First-principles data

We ran rev-vdW-DF2 on the band of the B-O stretch of OH bonded to B and Hf (mixed with the Si-O stretch of O bonded to B and Si; one mode per cell) at the reacting site after the step B-O-H* + HfCl4 → B-O-HfCl3* + HCl (earlier: BCl3 binds at O-H and loses Cl as HCl, then H2O replaces the grafted group's Cl with OH, releasing HCl (twice)) on α-cristobalite SiO2(101) surface with 4.9 single silanol groups per nm² (1.6 nm² per periodic cell) (remark: such values missed their lab check in r2SCAN+rVV10; the product may have lower forms) and found that its harmonic wavenumber is 770 cm⁻¹.